Computed values

At the r²SCAN level, rhombohedral Al₇N₃Sb₄ (R3, no. 146) shows a mean electron effective mass of 0.44 m_e.
According to GGA-PBEsol, trigonal Al₆P₂As₃Sb (P3m1, no. 156) has a volume of 23 Å³/atom.
According to GGA-PBEsol, tetragonal LuIn₂Al (P4/mmm, no. 123) has a bulk modulus of 69 GPa.
According to r²SCAN+D3(BJ)-ATM, tetragonal SbNbO₄ (I4₁/a, no. 88) has a mean electronic relative permittivity of 7.223, a long-wavelength refractive index (mean over directions) of 2.688 and a birefringence (extraordinary less ordinary index) of -0.258. Experiment gives SbNbO4 (stibiocolumbite, Pna21) a refractive index of 2.3977 (at 589 nm, least principal value, natural mineral, may contain Ta).
According to r²SCAN, ZrRhSi (Pnma) (remark: without LO-TO splitting) has a highest zone-center phonon frequency of 382 cm-1.
According to GGA-PBEsol, monoclinic Cu₂Ga₂TeS₃ (C2, no. 5) has a longitudinal speed of sound in a polycrystal of 4.925 km/s, a transverse speed of sound in a polycrystal of 2.593 km/s and an elastic Debye temperature of 317.2 K.
At the OFR2 level, RhPt2Zn4 (I4/mmm) shows a volume of 15 Å³/atom.
At the GGA-PBEsol level, Ti2Mn2AlGa3 (I4mm) shows an energy of mixing from TiMnAl2 and TiMnGa2 in the P4/mmm structure of -2.886 meV/atom, a Poisson's ratio (Hill average) of 0.261, a longitudinal speed of sound in a polycrystal of 5.964 km/s, a transverse speed of sound in a polycrystal of 3.391 km/s and an elastic Debye temperature of 466.0 K.